crystal; symmetry; case; functional; remark; result
amorphous In-Zn oxide (In:Zn = 1:5); -; "Zn atom (bonded to 5 O; 2.51 Å from the defect) at interstitial H (charge +1; as a hydroxyl; nearest metals Zn at 2.2 Å, Zn at 2.3 Å, Zn at 2.5 Å, Zn at 2.8 Å and Zn at 2.9 Å)"; HSE06 on r2SCAN geometries; "such values missed their lab check; a learned potential made the glass"; nuclear quadrupole coupling constant C_Q of ⁶⁷Zn -19.2 MHz
tetragonal P42/nmc HfO2 with Al and P substituting 9.38% and 9.38% of the cations, respectively; -; stress-free, one quasi-random Hf26Al3P3O64 cell; r2SCAN+rVV10; "this method missed its lab check; the tetragonal cell is distorted, and is tetragonal only on average; the cell is held, and may deform if free; linear only in small fields"; "average clamped static dielectric constant 30.6; lowest eigenvalue of the clamped static dielectric tensor 22.2; middle eigenvalue of the static dielectric tensor at fixed strain 24.5; largest principal low-frequency dielectric constant, clamped (fixed strain) 45.0"
amorphous indium gallium zinc oxide with an atomic ratio of In:Ga:Zn = 1:1:4; -; O atom (bonded to 1 Ga and 3 Zn at 1.90 to 2.25 Å), defect-free, quenched sample 5; HSE06 on r2SCAN geometries; "such values missed their lab check; a learned potential made the glass; the sign means little, as η is near 1"; electric quadrupole coupling constant C_Q of the O-17 nucleus -3.09 MHz
zinc-blende GaP; -; pair made of a silicon-for-gallium substitution and hydrogen at an interstitial site, charge +1, spin 1/2, about C3v symmetry, nucleus: P with 1 Si at 2.24 Å and 3 Ga at 2.38 to 2.41 Å, 4.31 Å from the atom with the most spin, mean of 3 alike; r2SCAN on HSE06 geometries; "this charge is never the stable one; the isotropic part lacks core polarization"; "isotropic ³¹P hyperfine coupling constant 11.6 MHz; axial hyperfine parameter b of phosphorus-31 (with A∥ = a + 2b) 6.92 MHz"
pristine (0001) facet of β-phase Si3N4; -; "C atom (in C2H5Ga; bonded to 3 H and C) of reacted GaEt3 (split into C2H5Ga (on N) and 2 × C2H5 (on Si)), coverage 0.67 per nm²"; PBEsol ΔSCF on r2SCAN+rVV10 geometries; "not checked against measurements; the surface is metastable, as it has a lower form; other products may be lower"; BE(C 1s) − BE(C 1s of C bonded to 3 H and C in gaseous GaEt3) 0.84 eV
gas-phase dissociative electron attachment e⁻ + ScCl2(OtBu) → ScCl2 + OtBu⁻; -; -; r2SCAN-D4//ωB97X-D3(BJ); not checked against measurements; thermochemical reaction threshold ΔE(0 K) 3.41 eV
monoclinic HfO2; P21/c; Ta on Hf's site next to Zr on Hf's site, charge -1, spin 1, about C1 symmetry, nucleus: Hf with 7 O at 2.06 to 2.25 Å, 3.39 Å from the atom with the most spin; hybrid DFT (HSE06); "hardly checked against measurements for such a metal; the isotropic part lacks core polarization"; "¹⁷⁷Hf Fermi contact hyperfine interaction 8.22 MHz; ¹⁷⁷Hf anisotropic hyperfine parameter b (A∥ = a + 2b) -0.20 MHz"
splitting of Si(CH3)3-NHSiH3 (model cluster for SiCN) at its Si–N bond by the HF2⁻ anion together with the NH4⁺ cation in aqueous medium; -; 3 further explicit waters, etchant at 1 mol/L, its parts already together, direct path with no adduct; PBE0-D3(BJ)/SMD//B3LYP-D4; "this method missed its lab check; the change with temperature is unreliable; ωB97M-V's Si-N barriers are far below those from measured etch rates"; log10 of the reaction rate per bond in 1/s from the Eyring equation at 80 °C with the preassociated etchant complex at 1 M 1.5
H-terminated Si0.5Ge0.5(100)-(2×1) with one H per dimer atom; -; etch step (*Ge)(*Si)(*SiH)Ge(OH) + H2O(g) + H2O(g) → (*Si)(*SiH)Ge(OH)2 + *GeH + H2O(g) (H2O breaking the Ge-Ge back bond, with a second H2O as the proton's relay), at the Ge that starts bonded to O at 1.81, Si at 2.40, Si at 2.47 and Ge at 2.45 Å, whose 2.45 Å bond breaks, 1.22 nm² cell; r2SCAN+rVV10; "not checked against measurements; one random arrangement of the alloy"; "E_coads (both molecules before reaction, negative when bound) -1.03 eV; ΔE (separated reactants → separated products) 0.51 eV; ΔE_rxn from isolated reactants to adsorbed products (before desorption) 0.01 eV; desorption energy of the gas-phase product 0.51 eV"
isolated Co adatom on Ru(0001) with 25% Ir in the top layer; -; -; r2SCAN+rVV10; the added element's arrangement is assumed; "d_min(adatom–Ru) at the saddle point of the lowest-energy hopping path 2.37 Å; transition-state height above the clean surface's topmost atom, for the lowest-barrier hop 1.86 Å; Bader partial charge at the lowest-barrier hop's transition state 0.29 e; size of the adatom's Hirshfeld spin moment at the activated state of the easiest hop 2.22 μB"
Si vacancy with N in place of C beside it near the interface of nitrided SiO2 on the polar faces of 4H-SiC; -; 3.2 Å into the 4H-SiC from interface 1, the Si face, (0001), of 4H-SiC against nitrided SiO2; hybrid DFT (HSE06); "one site in one model; this method missed its lab check"; isotropic C-13 HFC of the atom with the most spin, q = -2 114.1 MHz
MgZnO2 (Pmc21) with 6.25% of the Mg sites occupied by Ta (1.3×10²¹ cm⁻³); -; ordered alloy, periodic array of neutral dopants, at the undoped r2SCAN lattice, site symmetry 1, no spin-orbit coupling; LAK on r2SCAN geometries; "not checked against measurements; another form is close in energy, and other methods may prefer it"; Fermi level relative to the conduction band minimum 0.651 eV
thermal ALD of CoSi2 on Co/Si-terminated CoSi2(110) using the pulse sequence Co(acac)3/SiCl4/H2; -; doses: 10 Pa for 2 s then 100 Pa for 10 s then 100 Pa for 10 s, with 5 s purges, acac: acetylacetonate; a mean-field microkinetic model on RPBE//rev-vdW-DF2 (worse than guessing on published processes); "this model missed its lab check; the model has no sink for the precursor's carbon, so any that stays limits growth; some by-products' volatility is assumed; saturation is unsure, as dense layers rebuild the surface; no growth of CoSi2; that may be false, as this functional puts deposition too far uphill"; "net Co GPC at 400 °C 0.00 atoms/nm²; net Si GPC at 400 °C 0.00 atoms/nm²"
TaN (42-61) twin boundary (WC type); -; -; DFT (r2SCAN); not checked against measurements; "grain-boundary energy γ_GB 2.991 J m-2; areal excess volume 0.43 Å"
Cu2Al3; P-3m1; C at a vacancy of Cu near Cu on Al's site, replacing one 1a Al atom; DFT-PBEsol; "not checked against measurements; may depend on the cell's size"; formation energy relative to that of interstitial C next to a vacancy of Al, vacancy on the 1an Al site -1.79 eV
α-quartz SiO2; -; pair made of an arsenic-for-silicon substitution and a carbon-for-oxygen substitution, net spin 1 μB at charge +2 and 0 μB at charge +1; hybrid DFT (HSE06); "it has rearranged away from the named sites; the same atoms are lower as another defect; such values missed their lab check"; emission FWHM at 0 K for electron capture in charge state +2 0.68 eV